First-principles data

[HSE06] monoclinic BiS2 (bismuth disulfide) [C2/m], (3 1 1)-oriented surface, terminated by S over S and Bi, from the bulk band edges: ionization potential (IP) = 5.87 eV
[HSE06] monoclinic Rb2C6O4Br2·2H2O [P2_1/c], (0 1 1)-oriented surface, terminated by H over Rb, from the bulk band edges: ionization potential (IP) = 4.91 eV
[HSE06] rhombohedral O6 Ru1 Sr4 [R-3c], (01-12)-oriented surface, terminated by O over 2 Sr, from the bulk band edges: ionization potential (IP) = 3.93 eV
[r2SCAN] monoclinic Hf(SeO3)2 (hafnium(IV) selenite) [P2_1/c], (1 0 -2)-oriented surface, terminated by O over O and O, from the bulk band edges: ionization potential (IP) = 8.30 eV